Compound & Space group & Case & Theory & Remark & Result \\
\hline
bare wurtzite ZnO(10-10) & - & ordered monolayer of the carboxylic acid C7HF5O2 (R-COOH → RCOO* + H*, R = pentafluorophenyl, H* on a surface anion), 2.39 molecules per nm², 2 per cell & optB88-vdW on rev-vdW-DF2 geometries & this kind of calculation missed its lab check; such changes were mostly too negative & WF shift vs. uncoated substrate (flat-band vacuum-level step) -0.12 eV \\
amorphous In-Ga-Zn-O (In:Ga:Zn = 1:3:6) & - & O atom (bonded to 2 Ga and 2 Zn; 2.99 Å from the defect) at an O vacancy holding one H (charge -1; as H on metal; the missing O was bonded to 2 Ga and 2 Zn; nearest metals Zn at 1.8 Å, Zn at 2.2 Å, Ga at 2.7 Å, Ga at 3.1 Å and Ga at 3.4 Å) & LAK on r²SCAN geometries & such values missed their lab check; a learned potential made the glass; it may ionize in a larger cell; metals trap two of the electrons, and in HSE06 such forms are almost never as stable as charge +1 & ¹⁷O NMR quadrupolar coupling parameter C_Q -2.52 MHz \\
the transition state for diffusion of H into the Si-terminated hexagonal MoSi2(10-11) surface & - & the most weakly bound atom of an adsorbed layer of 9.8 H atoms/nm² (7 per cell), with the others left on the surface, between its most stable site on the surface and that up to 2.15 Å deep & rev-vdW-DF2 & - & maximum host-atom displacement induced by all H atoms in the cell 0.41 angstrom; substrate deformation energy per supercell caused by all its H atoms 1.41 eV \\
dissociation of adsorbed Rh(CH₂CHCH₂)₃ into adsorbed Rh(CH₂CHCH₂)₂(CH₂CHCH) and H on O-precovered Rh(111) (10.2 O atoms per nm²) & - & surface cell area 1.57 nm² & optB88-vdW//rev-vdW-DF2 & the same calculation in rev-vdW-DF2 missed its lab check on clean surfaces' barriers; the clean surface was searched harder than the layer; it binds differently on the clean surface & change in apparent activation energy relative to the clean surface, both measured from the gas phase -0.20 eV \\
amorphous In-Ga-O with In:Ga = 3:1 & - & 11 O atoms (those within 4 Å of the defect) at an O vacancy (charge +2; the missing O was bonded to 3 In and 1 Ga; nearest metals Ga at 2.0 Å, In at 2.3 Å, In at 2.7 Å, In at 2.8 Å and In at 3.1 Å) & r²SCAN & not checked against measurements; a learned potential made the glass; without the cell's charged background, about 0.2 eV higher per unit of positive charge & average initial-state O 1s core-level binding energy shift relative to the same atoms in the defect-free structure 0.29 eV \\
amorphous SiO₂ surface carrying 4.1 × 10¹⁴ OH/cm² & - & band of the twist of CH2 bonded to C and N (the lower in wavenumber of 2 such; one mode per cell) at the reacting site after the step O-H* + SiMe3(NEt2) → O-SiMe2(NEt2)* + CH4, cell area 1.5 nm² & r²SCAN+rVV10 & one small patch, and a learned potential made the glass; the product may have lower forms & portion of the band attributable to the stated motion 77 % \\
single Zr adatom at a type-A step edge (square microfacet) of Al(111) & - & - & RPBE & the adatom is metastable, as it's lower once it enters or rearranges the surface & relative energy of the lower-edge step site (terrace = 0) -1.110 eV \\
bare Ru(101̄0) substrate & - & ordered monolayer of the amine C6H7N (R-NH2 → RNH2*, R = phenyl), areal density 3.49 nm⁻², 2-molecule supercell & rev-vdW-DF2 & this kind of calculation missed its lab check; such changes were mostly too negative; a ring has leant over, and binds through its carbons & coating-induced work function change -2.01 eV \\
beta-Ga₂O₃ & C2/m & In_Ga–S_O, charge +1, spin 1/2, on the O site with 3 Ga at a mean 1.91 Å and the Ga site with 6 O at a mean 2.00 Å, about C1 symmetry, nucleus: Ga with 5 O at 1.93 to 2.08 Å and 1 S at 2.34 Å, 2.34 Å from the atom with the most spin & HSE06 & this charge is never the stable one & e²qQ/h for ⁶⁹Ga -8.11 MHz; asymmetry parameter η 0.52; Voronoi atomic spin population ρ 0.000 electrons; net s-electron spin within the atom's projector augmented-wave sphere -0.002 electrons; N_p↑ − N_p↓ in the atom's PAW sphere -0.003 electrons \\
transition state for the gas-phase ligand-exchange reaction GeH₃CH₃ + Al(CH₃)₃ → GeH₂(CH₃)₂ + AlH(CH₃)₂ & - & on the singlet potential energy surface & ωB97X-D3(BJ) & - & imaginary frequency magnitude 342 1/cm; bond length d_Ge–Al of the additional bond between the two reacting species 2.71 angstrom; Ge–Al Mayer BO (additional inter-reactant bond) 0.28; overall charge on the first reactant's atoms by Hirshfeld (stockholder) partitioning 0.06 e \\
transfer of one hydrogen atom from AlH(CH₃)₂* to the surface, leaving Al(CH₃)₂*, on Cl-modified CoAl(110) (Al/Co-terminated, 6.6 preadsorbed Cl/nm²) & - & surface cell area 0.91 nm² & r²SCAN+rVV10//rev-vdW-DF2 & the same calculation in rev-vdW-DF2 missed its lab check on clean surfaces' barriers; the slab's lower magnetic state isn't used & E_TS − E_IS, with the adsorbed reactant as initial state 0.22 eV; reverse barrier referenced to the products adsorbed separately 0.56 eV; transition-state energy relative to the gas-phase reactant -2.04 eV \\
Al(C₂H₅)F* → Al(C₂H₅)* + F* on the Al-terminated D0₂₃ ZrAl₃(110) surface & - & - & RPBE//rev-vdW-DF2 & - & E_TS − E_IS, with the adsorbed reactant as initial state 0.34 eV \\
reaction MoHCp(CO)3* → MoH(CO)3* + (Cp)* on Mo(110) precovered with 9.1 NH per nm² & - & surface cell area 1.75 nm² & optB88-vdW//rev-vdW-DF2 & the same calculation in rev-vdW-DF2 missed its lab check on clean surfaces' barriers; the layer has a lower arrangement that the search missed; the barrier may be far too high, as the path may not begin at the reactant's lowest pose; only an estimate, as no saddle converged & transition-state energy relative to the gas-phase reactant -0.91 eV \\
bare Ge(111)-(2×2) surface with adatoms & - & reaction GeCl4(g) → GeCl3* + Cl* (dissociative adsorption; GeCl3 goes to the Ge rest atom and Cl to the Ge adatom) at an adatom and the nearest rest atom (bare Ge and bare Ge), 1.66 nm² surface cell & r²SCAN+rVV10 & the saddle may be that of another motion & difference in zero-point energy between the transition state and the adsorbed state 0.00 eV; ZPE(TS) − ZPE(separated reactants) 0.00 eV \\
4H-SiC & P63mc & P on Si's site next to interstitial F, 4H polytype, charge 0, Cs symmetry & PBEsol at r²SCAN's lattice & further local modes may be missing & mean P–C distance (defect P to 4 C neighbours) 1.833 angstrom; mean F–Si distance (defect F to 3 Si neighbours) 1.882 angstrom \\
an Al vacancy near the interface of SiO2 on the polar faces of Al0.25Ga0.75N & - & 5.9 Å into the Al0.25Ga0.75N from interface 1, the metal face, (0001), of Al0.25Ga0.75N against SiO2, at a site bonded to 4 N & HSE06 & one site in one model; a broken-symmetry spin state; this method missed its lab check; includes rebonding & trap energy E_T − E_v in Al₀.₂₅Ga₀.₇₅N band-edge reference, vertical transition 0 → -1 1.74 eV; energy gained by relaxing the defect in charge state -1 from the geometry of charge state 0 0.65 eV; trap energy E_T − E_v in Al₀.₂₅Ga₀.₇₅N band-edge reference, vertical transition -1 → 0 0.42 eV; energy gained by relaxing the defect in charge state 0 from the geometry of charge state -1 0.67 eV; ΔQ = (Σ m_i ΔR_i²)^½ between charge states 0 and -1 5.7 amu^½ Å \\
amorphous In-Ga oxide (In:Ga = 1:5) & - & In atom (bonded to 5 O at 2.06 to 2.21 Å), defect-free, quenched sample 5 & r²SCAN with semicore states & such values missed their lab check, which had only other elements; a learned potential made the glass & C_Q (e²qQ/h) of ¹¹⁵In -235 MHz \\
reaction Pt(MeCp)(CH3)3(g) → Pt(s) + 5 C(s) + 4 CH4(g) & - & - & r²SCAN+rVV10//rev-vdW-DF2 & this method missed its lab check, putting depositions too far uphill & reaction energy (electronic) -4.99 eV; Gibbs free energy change at 200 °C for gaseous reactants and products each at 1 bar -6.66 eV; Gibbs free energy change at 300 °C for gaseous reactants and products each at 1 bar -6.97 eV; Gibbs free energy change at 400 °C for gaseous reactants and products each at 1 bar -7.27 eV \\
baddeleyite-type HfO₂ & - & Zr_Hf–Nᵢ, charge 0, spin 1/2, about C1 symmetry, nucleus: Hf with 7 O at 2.07 to 2.29 Å and 1 N at 2.21 Å, 2.21 Å from the atom with the most spin & HSE06 & this charge is never the stable one & Voronoi atomic spin population ρ -0.008 electrons; d-orbital spin population in the atom's PAW sphere -0.008 electrons \\
periclase (MgO) & - & Cd_Mg defect, charge +1, spin 1/2, about D2h symmetry, nucleus: O with 6 Mg at 2.09 to 2.12 Å, 2.94 Å from the atom with the most spin, mean of 4 alike & r²SCAN on HSE06 geometries & - & ¹⁷O nuclear quadrupole coupling e²Qq/h 0.19 MHz; Voronoi atomic spin population ρ 0.013 electrons \\
the aqueous cleavage of the Si-Ge bond of Si(OH)3-Ge(GeH3)3 (a cluster model of SiGe) by water & - & 3 further explicit waters, in pure water, associative path & ωB97M-V/C-PCM//B3LYP-D4 & this method missed its lab check; ωB97M-V's barriers for Ge and SiGe are far above those from measured etch rates & Gibbs free energy barrier at 25 °C (largest rise from the reactants or any preceding minimum) 68.3 kJ/mol; log10 k (Eyring, per bond, k in s⁻¹, 25 °C, pure water) 0.8 \\
Si₂Ti & Fddd & Ir_Si defect & optB86b-vdW on r²SCAN geometries & not checked against measurements & solution energy of Ir relative to bulk Ir and bulk Si 0.93 eV \\
Mg dopant at the fcc-Cu Σ19[11̄0](331) STGB & - & solute concentration at the boundary of 1 atom/1.11 nm² & RPBE & only its sign in r2SCAN was checked against measurements & Rice-Wang embrittlement energy per solute atom, signed negative for embrittlers and positive for cohesion enhancers, solute at its lowest-energy site on either fracture surface -0.14 eV \\
monoclinic ZrO2 & P21/c & N on O's site next to Si on Zr's site, charge 0, spin 1/2, on the O site with 4 Zr at a mean 2.21 Å, about C1 symmetry, nucleus: O with 3 Zr at 2.05 to 2.15 Å, 3.24 Å from the atom with the most spin & HSE06 & this charge is never the stable one & ¹⁷O HFC principal value A_ii (lowest in magnitude) -0.27 MHz; intermediate-magnitude principal value of the ¹⁷O hyperfine tensor -0.31 MHz; oxygen-17 hyperfine interaction tensor eigenvalue farthest from zero -5.71 MHz; core contribution to the ¹⁷O Fermi contact term 1.30 MHz \\
bare amorphous Al2O3 & - & surface Al atom (bonded to 5 O; 2.5 Å below the adsorbate-free surface's top heavy atom) beside reacted ZnEt2 (split into C2H5Zn (on O) and C2H5 (on Al)), coverage 0.90 per nm² & r²SCAN ΔSCF on r²SCAN+rVV10 geometries & its lab check passed, but had no case like this; one small patch, and a learned potential made the glass; its calibration, in a metal, may not carry over; other products may be lower & Al 2p3/2 core ionization energy (relative to the vacuum level of the surface with no adsorbate, calibrated using one experimental peak) 80.52 eV \\
shorted ZrO₂ FeCAP (Pca21 phase, (001) orientation) with RuAl(110) on both sides & - & 8 cation planes thick, CsCl-type RuAl strained to fit the film, abrupt single-domain model, polarization counted from cubic fluorite, polarized from bottom to top, with one O moved from the film's outermost layer into the electrode at the bottom interface, one per 80 Å², neutral cell, planes counted from the interface that the polarization points away from & r²SCAN+rVV10 & not checked against measurements & out-of-plane polar cation–anion displacement in cation layer 2 0.30 angstrom; out-of-plane polar cation–anion displacement in cation layer 3 0.31 angstrom; out-of-plane polar cation–anion displacement in cation layer 4 0.32 angstrom; out-of-plane polar cation–anion displacement in cation layer 5 0.32 angstrom; out-of-plane polar cation–anion displacement in cation layer 6 0.33 angstrom; out-of-plane polar cation–anion displacement in cation layer 7 0.33 angstrom \\
a Ga dangling bond (backed by three N) with added SH near the interface of Si3N4 on the polar faces of GaN & - & 0.6 Å into the GaN from interface 1, the Ga face, (0001), of GaN against Si3N4 & HSE06 & one site in one model; the passivant also bonds to other atoms; the defect moves or rebonds away from this site; its depth differs with its charge & net spin magnetic moment in charge state +1 1 μ_B; highest Hirshfeld atomic spin density, on N, q = +1 0.46 μ_B \\
a CuInP2S6-type monolayer of AgLaP2S6 & - & uniform polarization reversal at fixed lattice & r²SCAN+rVV10 & not checked against measurements & ferroelectric switching barrier 120.38 meV per 10-atom cell \\
TiN(100) (clean surface) & - & C atom (bonded to 2 F, and to N and Ti of the surface) of intact adsorbed CF2, θ = 0.86 nm⁻² & r²SCAN on r²SCAN+rVV10 geometries & - & initial-state Bader charge of C (no core hole) 1.08 e; q_Bader(C) with the core hole (hole charge included) 0.26 e; extra electrons in the adsorbate's Bader volumes with the core hole relative to the ground state (overestimate of charge transfer) 1.30 \\
W & Im3̄m & tin as a solute on the (110) face, surface: vicinal (5 4 1̄), unreconstructed, step direction: [11̄1], terrace width: 11.6 Å, coverage: 1 Sn per 8.2 Å of step, site: step-attached adatom & PBEsol & - & height h above the ideal (unrelaxed) step edge 0.05 angstrom; lateral position relative to the bulk-terminated step edge (lower-terrace side positive) 2.57 angstrom; shortest tin-tungsten distance 2.82 angstrom \\
silicon–carbon bond cleavage by H₃PO₄ under aqueous conditions for SiC or SiCO modeled as the cluster Si(OH)₂F-CH₂SiH₃ & - & associative attack at 1 molar etchant, with 3 more water molecules included explicitly & ωB97M-V/C-PCM//B3LYP-D4 & this method missed its lab check & reactant-complex free energy at 25 °C, referenced to the free reactants 24.8 kJ/mol; first transition-state free energy referenced to the reactants at infinite separation (silicon–oxygen bond formation, 25 °C) 35.7 kJ/mol; relative Gibbs energy of the intermediate adduct (25 °C, separated reactants taken as zero) 34.6 kJ/mol; ΔG‡ of TS2 for Si–C cleavage with 2 H transfers at 25 °C, measured from the separated reactants 159.8 kJ/mol; Gibbs free energy of the product complex relative to the separated reactants at 25 °C -56.9 kJ/mol \\
gas-phase conversion of CoCl₂ to Co(SiH₃)Cl via silylation by Si₂H₆ with release of SiH₃Cl & - & - & CCSD(T)//ωB97X-D3(BJ) & not checked against measurements; its basis overbinds saddles with such heavy atoms, so the barrier is probably too low & transition-state enthalpy relative to the free reactants at 298 K for the quartet pathway 76.6 kJ/mol \\